DFT results

## La3BiTe2 (P-3m1, no. 164)
r2SCAN+rVV10 results
mean Bader atomic volume of lanthanum: 25.0 Å³
mean Bader atomic volume of bismuth: 45.9 Å³
mean Bader atomic volume of tellurium: 43.4 Å³

## TcBr3Cl (Cc, no. 9)
r2SCAN+rVV10 results
mean Bader atomic volume of technetium: 13.6 Å³
mean Bader atomic volume of bromine: 31.8 Å³
mean Bader atomic volume of chlorine: 30.5 Å³